{"compound": "orthorhombic intermetallic SrPd2Zn5", "space_group": "Immm, #71", "method": "r²SCAN", "average volume of strontium atoms by Bader partitioning [Å3]": 19.2, "average volume of palladium atoms by Bader partitioning [Å3]": 22.1, "average volume of zinc atoms by Bader partitioning [Å3]": 16.7}
{"compound": "HfTi5Al3", "space_group": "P63/mcm", "method": "r²SCAN", "average volume of hafnium atoms by Bader partitioning [Å3]": 17.8, "average volume of titanium atoms by Bader partitioning [Å3]": 13.9, "average volume of aluminum atoms by Bader partitioning [Å3]": 22.3}
{"compound": "orthorhombic Tm3Fe2Ge3 (thulium iron germanide)", "space_group": "Cmcm, #63", "method": "r²SCAN", "average volume of thulium atoms by Bader partitioning [Å3]": 16.3, "average volume of iron atoms by Bader partitioning [Å3]": 16.0, "average volume of germanium atoms by Bader partitioning [Å3]": 23.3}
{"compound": "hexagonal Zr5BSb3", "space_group": "P63/mcm, #193", "method": "r²SCAN", "average volume of zirconium atoms by Bader partitioning [Å3]": 15.6, "average volume of boron atoms by Bader partitioning [Å3]": 15.5, "average volume of antimony atoms by Bader partitioning [Å3]": 29.1}
{"compound": "monoclinic Sc20Si12C", "space_group": "P2/m, #10", "method": "r²SCAN", "average volume of scandium atoms by Bader partitioning [Å3]": 12.3, "average volume of silicon atoms by Bader partitioning [Å3]": 30.1, "average volume of carbon atoms by Bader partitioning [Å3]": 18.6}
{"compound": "teschemacherite (NH4HCO3)", "method": "r²SCAN+rVV10", "average volume of carbon atoms by Bader partitioning [Å3]": 3.2, "average volume of hydrogen atoms by Bader partitioning [Å3]": 2.3, "average volume of oxygen atoms by Bader partitioning [Å3]": 16.3, "average volume of nitrogen atoms by Bader partitioning [Å3]": 15.5}
{"compound": "monoclinic intermetallic AgAu2Zn6", "space_group": "C2/m, #12", "method": "r²SCAN", "average volume of silver atoms by Bader partitioning [Å3]": 16.8, "average volume of gold atoms by Bader partitioning [Å3]": 21.0, "average volume of zinc atoms by Bader partitioning [Å3]": 13.0}
{"compound": "monoclinic FrAgCu2Se2 (francium silver copper selenide)", "space_group": "C2/m, #12", "method": "r²SCAN+rVV10", "average volume of francium atoms by Bader partitioning [Å3]": 44.2, "average volume of silver atoms by Bader partitioning [Å3]": 28.5, "average volume of copper atoms by Bader partitioning [Å3]": 19.7, "average volume of selenium atoms by Bader partitioning [Å3]": 35.8}
{"compound": "C10H10Cl2N6O", "space_group": "P-1", "method": "r²SCAN+rVV10", "average volume of carbon atoms by Bader partitioning [Å3]": 9.0, "average volume of hydrogen atoms by Bader partitioning [Å3]": 5.1, "average volume of oxygen atoms by Bader partitioning [Å3]": 16.9, "average volume of nitrogen atoms by Bader partitioning [Å3]": 13.0, "average volume of chlorine atoms by Bader partitioning [Å3]": 29.5}
{"compound": "TlAs4O6I", "space_group": "P6/mmm", "method": "r²SCAN+rVV10", "average volume of thallium atoms by Bader partitioning [Å3]": 28.9, "average volume of arsenic atoms by Bader partitioning [Å3]": 15.6, "average volume of oxygen atoms by Bader partitioning [Å3]": 14.6, "average volume of iodine atoms by Bader partitioning [Å3]": 42.0}
{"compound": "LiAl2(OH)6Cl layered double hydroxide", "method": "r²SCAN+rVV10", "average volume of lithium atoms by Bader partitioning [Å3]": 2.9, "average volume of aluminum atoms by Bader partitioning [Å3]": 3.1, "average volume of oxygen atoms by Bader partitioning [Å3]": 14.9, "average volume of hydrogen atoms by Bader partitioning [Å3]": 2.5, "average volume of chlorine atoms by Bader partitioning [Å3]": 36.2}
{"compound": "triclinic V(OH)3", "space_group": "P-1, #2", "method": "r²SCAN+U", "average volume of vanadium atoms by Bader partitioning [Å3]": 8.1, "average volume of oxygen atoms by Bader partitioning [Å3]": 13.7, "average volume of hydrogen atoms by Bader partitioning [Å3]": 1.6}
{"compound": "Ca8Ir2Zn", "space_group": "Cm", "method": "r²SCAN", "average volume of calcium atoms by Bader partitioning [Å3]": 19.1, "average volume of iridium atoms by Bader partitioning [Å3]": 58.6, "average volume of zinc atoms by Bader partitioning [Å3]": 58.4}
{"compound": "orthorhombic intermetallic MnPd6Ga5", "space_group": "Cmmm, #65", "method": "r²SCAN", "average volume of manganese atoms by Bader partitioning [Å3]": 11.1, "average volume of palladium atoms by Bader partitioning [Å3]": 17.1, "average volume of gallium atoms by Bader partitioning [Å3]": 12.3}
{"compound": "Ba2Au3Al4Ge", "space_group": "P-4m2", "method": "r²SCAN", "average volume of barium atoms by Bader partitioning [Å3]": 25.2, "average volume of gold atoms by Bader partitioning [Å3]": 34.2, "average volume of aluminum atoms by Bader partitioning [Å3]": 11.4, "average volume of germanium atoms by Bader partitioning [Å3]": 27.5}
{"compound": "monoclinic Y2NiPdO6 (yttrium nickel palladium oxide)", "space_group": "P21/c, #14", "method": "r²SCAN+U", "average volume of yttrium atoms by Bader partitioning [Å3]": 11.9, "average volume of nickel atoms by Bader partitioning [Å3]": 8.3, "average volume of palladium atoms by Bader partitioning [Å3]": 10.7, "average volume of oxygen atoms by Bader partitioning [Å3]": 11.7}
{"compound": "Sr2CuAtO6", "space_group": "I4/m", "method": "r²SCAN+U", "average volume of strontium atoms by Bader partitioning [Å3]": 16.6, "average volume of copper atoms by Bader partitioning [Å3]": 8.6, "average volume of astatine atoms by Bader partitioning [Å3]": 12.4, "average volume of oxygen atoms by Bader partitioning [Å3]": 13.4}
{"compound": "hexagonal intermetallic Mg2Ni3In3", "space_group": "P63/mcm, #193", "method": "r²SCAN", "average volume of magnesium atoms by Bader partitioning [Å3]": 5.7, "average volume of nickel atoms by Bader partitioning [Å3]": 19.3, "average volume of indium atoms by Bader partitioning [Å3]": 21.2}
{"compound": "cubic Cu3ZnNi4O12 (copper zinc nickel oxide)", "space_group": "Im-3, #204", "method": "r²SCAN+U", "average volume of copper atoms by Bader partitioning [Å3]": 8.5, "average volume of zinc atoms by Bader partitioning [Å3]": 9.5, "average volume of nickel atoms by Bader partitioning [Å3]": 6.9, "average volume of oxygen atoms by Bader partitioning [Å3]": 9.8}
{"compound": "orthorhombic ordered Zr0.75Ti0.25", "space_group": "Cmcm, #63", "method": "r²SCAN", "average volume of zirconium atoms by Bader partitioning [Å3]": 23.4, "average volume of titanium atoms by Bader partitioning [Å3]": 17.9}
{"compound": "rhombohedral La3ScS6 (lanthanum scandium sulfide)", "space_group": "R-3, #148", "method": "r²SCAN+rVV10", "average volume of lanthanum atoms by Bader partitioning [Å3]": 22.0, "average volume of scandium atoms by Bader partitioning [Å3]": 10.2, "average volume of sulfur atoms by Bader partitioning [Å3]": 32.9}
{"compound": "rhombohedral CuAu3Te2 (copper gold telluride)", "space_group": "R-3m, #166", "method": "r²SCAN+rVV10", "average volume of copper atoms by Bader partitioning [Å3]": 12.9, "average volume of gold atoms by Bader partitioning [Å3]": 28.4, "average volume of tellurium atoms by Bader partitioning [Å3]": 31.4}
{"compound": "tetragonal intermetallic MgSn3", "space_group": "I4/mmm, #139", "method": "r²SCAN", "average volume of magnesium atoms by Bader partitioning [Å3]": 8.6, "average volume of tin atoms by Bader partitioning [Å3]": 31.2}
{"compound": "rhombohedral Ba8As3PI4", "space_group": "R-3m, #166", "method": "r²SCAN+rVV10", "average volume of barium atoms by Bader partitioning [Å3]": 30.5, "average volume of arsenic atoms by Bader partitioning [Å3]": 47.8, "average volume of phosphorus atoms by Bader partitioning [Å3]": 45.3, "average volume of iodine atoms by Bader partitioning [Å3]": 55.5}
{"compound": "orthorhombic intermetallic Pd4Cu3Au", "space_group": "Pmma, #51", "method": "r²SCAN", "average volume of palladium atoms by Bader partitioning [Å3]": 15.5, "average volume of copper atoms by Bader partitioning [Å3]": 11.3, "average volume of gold atoms by Bader partitioning [Å3]": 16.9}
{"compound": "triclinic Sr2Al3O6F", "space_group": "P-1, #2", "method": "r²SCAN", "average volume of strontium atoms by Bader partitioning [Å3]": 17.0, "average volume of aluminum atoms by Bader partitioning [Å3]": 3.5, "average volume of oxygen atoms by Bader partitioning [Å3]": 17.6, "average volume of fluorine atoms by Bader partitioning [Å3]": 14.7}
{"compound": "MnRhAu2", "space_group": "I-4m2", "method": "r²SCAN", "average volume of manganese atoms by Bader partitioning [Å3]": 10.7, "average volume of rhodium atoms by Bader partitioning [Å3]": 16.3, "average volume of gold atoms by Bader partitioning [Å3]": 18.1}
{"compound": "rhombohedral CsMo6Se7 (cesium molybdenum selenide)", "space_group": "R-3, #148", "method": "r²SCAN", "average volume of cesium atoms by Bader partitioning [Å3]": 38.6, "average volume of molybdenum atoms by Bader partitioning [Å3]": 14.4, "average volume of selenium atoms by Bader partitioning [Å3]": 30.9}
{"compound": "hexagonal Hf6IrTe2 (hafnium iridium telluride)", "space_group": "P-62m, #189", "method": "r²SCAN", "average volume of hafnium atoms by Bader partitioning [Å3]": 17.3, "average volume of iridium atoms by Bader partitioning [Å3]": 26.8, "average volume of tellurium atoms by Bader partitioning [Å3]": 29.1}
{"compound": "K3ReClF6", "space_group": "P4/mbm", "method": "r²SCAN", "average volume of potassium atoms by Bader partitioning [Å3]": 20.1, "average volume of rhenium atoms by Bader partitioning [Å3]": 11.7, "average volume of chlorine atoms by Bader partitioning [Å3]": 33.3, "average volume of fluorine atoms by Bader partitioning [Å3]": 15.9}
{"compound": "monoclinic intermetallic Ru2Rh5Pt5", "space_group": "C2/m, #12", "method": "r²SCAN", "average volume of ruthenium atoms by Bader partitioning [Å3]": 13.2, "average volume of rhodium atoms by Bader partitioning [Å3]": 13.6, "average volume of platinum atoms by Bader partitioning [Å3]": 15.6}
{"compound": "orthorhombic Ba5Ga2Se8 (barium gallium selenide)", "space_group": "Cmce, #64", "method": "r²SCAN+rVV10", "average volume of barium atoms by Bader partitioning [Å3]": 27.1, "average volume of gallium atoms by Bader partitioning [Å3]": 13.9, "average volume of selenium atoms by Bader partitioning [Å3]": 35.6}